Computed values

ordered Mg0.8Zn0.2O (space group C2/m) by hybrid DFT (HSE06) => HSE06 conduction-band complexity factor 1, me* (HSE06, lightest direction) 0.35 mₑ, effective mass m* of electrons along the axis of largest mass from the HSE06 hybrid functional 0.36 mₑ, assured Nv*K* for electrons (HSE06) 1, assured DOS mass md* for electrons from HSE06 0.35 mₑ, HSE06 minimum same-k energy spacing from the lowest conduction band to the next near the conduction band minimum (up to 5 eV) 4.22 eV
V2B3 (space group Cmcm), dilute Tc solute by DFT (r2SCAN) => ΔH_sol(Tc) -0.60 eV, Tc solution enthalpy at saturation 0.03 eV, lattice volume change per dissolved technetium atom 1.6 Å3
Cs4OsO4 (cesium osmium oxide) (space group C2/m) by DFT (r2SCAN) => formation energy from the elements -1.41 eV/atom
niobium(V) oxide (Nb2O5) (space group Cmcm) by hybrid DFT (HSE06) => calculated minimum direct band gap 4.23 eV, calculated fundamental gap including spin–orbit effects 4.19 eV, ρ 4.50 g cm⁻³, energy relative to competing phases 54 meV atom⁻¹; vs experimental value: Nb2O5 (monoclinic): density = 4.6 g/cm³; Nb2O5 (orthorhombic, Pbam): band gap = 3.5 eV; Nb2O5 (phase not stated): band gap = 3.4 eV (approximate)
In-Sn compound In6Sn7 (space group R-3m) by r2SCAN+rVV10 => average volume per atom 28.1 A^3/atom
BaGaN (barium gallium nitride) (space group P4/nmm), (110) slab by DFT (r2SCAN) => surface energy γ 0.35 J/m²
Ti2Mn3Ge (space group P63/mmc), (10-10) surface by DFT (r2SCAN) => workfunction 4.41 eV
Cd2Nb2O7 (space group Fd-3m), (110) surface by band alignment in G0W0 (on r2SCAN's bands) (remark: a learned potential puts a cut that couldn't be used 0.19 J/m² lower; the crystal distorts in a learned potential) => G0W0 ionization potential 8.59 eV